| Formula | Space group | System | Functional | Result |
|---|---|---|---|---|
| Cu2HoSi2 | #139 | neutral holmium vacancy defect (VHo), 25-atom cell | MS-B86bl | near-Fermi-level density of states (DOS, window half-width ≈ 0.4 eV) 0.601 states/eV per atom; spin polarization near the Fermi level -54.16 %; total spin moment ms of the cell 15.51 μ_B; largest atomic spin magnetic moment 3.849 μ_B |
| Zn2Ag4YSr9 | #8 | far pair | r2SCAN+SOC | near-Fermi-level density of states (DOS, window half-width ≈ 0.4 eV) 0.820 states/eV per atom |
| Pt3B | #17 | neutral hydrogen interstitial (H_i), 32-atom cell | HSE06 hybrid DFT | near-Fermi-level density of states (DOS, window half-width ≈ 0.4 eV) 0.323 states/eV per atom |
| In3Ga2Te5 | C2/m | - | WC | near-Fermi-level density of states (DOS, window half-width ≈ 0.4 eV) 0.425 states/eV per atom |
| AlTi3C | #221 | zinc incorporated on the aluminum sublattice (ZnAl), 1 in 8 | r2SCAN meta-GGA | near-Fermi-level density of states (DOS, window half-width ≈ 0.4 eV) 0.612 states/eV per atom |
| Sc4TiO4Se4 | C2/m | - | DFT (PBEsol) | near-Fermi-level density of states (DOS, window half-width ≈ 0.4 eV) 0.106 states/eV per atom; arithmetic mean of the Voigt and Reuss shear moduli 42.27 GPa; polycrystalline Young's modulus (Hill) 109.2 GPa; Hill-averaged Poisson ratio 0.292; polycrystalline longitudinal sound velocity 5.458 km/s; transverse acoustic velocity vT in polycrystalline form 2.958 km/s |
| Mo4NbTaP6 | #187 | neutral molybdenum-on-tantalum antisite (MoTa), 48-atom cell | r2SCAN+SOC | near-Fermi-level density of states (DOS, window half-width ≈ 0.4 eV) 0.418 states/eV per atom |
| InNbMg2 | #123 | - | AM05 | near-Fermi-level density of states (DOS, window half-width ≈ 0.4 eV) 0.433 states/eV per atom |
| Mo2P3 | P-6m2 | neutral P vacancy (4-fold site), 35-atom cell | DFT-LDA | near-Fermi-level density of states (DOS, window half-width ≈ 0.4 eV) 0.318 states/eV per atom |
| Pt3Te8 | #148 | neutral platinum vacancy defect (VPt), 33-atom cell | optB88-vdW | near-Fermi-level density of states (DOS, window half-width ≈ 0.4 eV) 0.484 states/eV per atom |
| GaMnMg14 | #187 | neutral magnesium vacancy defect (VMg) (next to 10 Mg and 2 Mn), 48-atom cell | r2SCAN meta-GGA | near-Fermi-level density of states (DOS, window half-width ≈ 0.4 eV) 0.388 states/eV per atom; spin polarization near the Fermi level -16.40 %; largest atomic spin magnetic moment 4.428 μ_B |
| IrLa4Se2S | #10 | neutral iridium vacancy defect (VIr), 32-atom cell | TM | near-Fermi-level density of states (DOS, window half-width ≈ 0.4 eV) 0.697 states/eV per atom |